First-principles data

Formula	Symmetry	Functional	Average volume per atom [Å³/atom]
La$_{2}$Cu$_{2}$Sn	Immm	HISS+SOC	24.1